First-principles data

orthorhombic Ag-Al compound Ag2Al3 in Immm
functional: r2SCAN
magnetic moment: 0.00 μ_B/atom

B20 RuSi
functional: r2SCAN+rVV10
V/N: 12.9 Å3/atom

hexagonal Rb2ThSi3O9 in P6_3/m
functional: r2SCAN
magnetic moment: 0.00 μ_B/atom

monoclinic Sn5Se7 (tin selenide) in C2/m
functional: r2SCAN
density: 5.74 g/cm3
formation energy with respect to competing phases: 29 meV/atom
E_coh per atom: 3.24 eV/atom
density of states at the Fermi level: 0.17 per eV per atom

rhombohedral ZnSiF6 in R-3
functional: r2SCAN+rVV10
E_form: -3.15 eV/atom

orthorhombic Mg15ZnSe8S8 in Fmm2
functional: r2SCANh
V/N: 24.2 Å3/atom

trigonal Sr-Cd-In compound Sr2CdIn3 in P3m1
functional: r2SCAN+rVV10
rigidity modulus: 27 GPa
modulus of elasticity in tension: 67 GPa

Nb4NiSi in P4/mcc
functional: r2SCAN
E_form: -0.40 eV/atom

PrAg8Al4 in I4/mmm
functional: r2SCAN
V/N: 17.9 Å3/atom

V2WMo in F-43m
functional: r2SCAN
density: 10.95 g/cm3
formation energy with respect to competing phases: 18 meV/atom
E_coh per atom: 5.83 eV/atom
density of states at the Fermi level: 0.89 per eV per atom

GaSiO3 in P-31m
functional: r2SCAN
static ε_r: 7.8

monoclinic AgZnInSe3 (silver zinc indium selenide) in Cm, H interstitial
functional: the study of a defect in DD-RSH-CAM (with r2SCAN+rVV10's lattice and size correction)
DD-RSH-CAM formation energy of H_i⁺ at the VBM referenced to H2 gas: 0.50 eV

cubic TiTa63N64 (titanium tantalum nitride) in Fm-3m
functional: r2SCAN
density: 14.93 g/cm3
formation energy with respect to competing phases: 361 meV/atom
E_coh per atom: 7.35 eV/atom
density of states at the Fermi level: 0.28 per eV per atom

tetragonal Fe6GeSi(001) surface in P4/mmm
functional: r2SCAN
γ_surf: 2.04 J/m2

monoclinic Hg2CdS3 (mercury cadmium sulfide) in Cc, (010) surface plane
functional: HSE06, as a correction to r2SCAN+rVV10
IP_HSE06: 6.36 eV
hybrid-functional (HSE06) electron affinity at the most stable facet: 5.41 eV

cubic LiMg6CrO8 (lithium magnesium chromium oxide) in Fm-3m, ion: Cu, by: interstitial, directions: 1
functional: HSE06 (on a learned potential's structures, which DFT didn't relax again where its forces were small, with any size correction from that potential's own relaxations, and in HSE06's lattice)
lowest barrier to long-range interstitial Cu migration with the HSE06 hybrid functional: 2.786 eV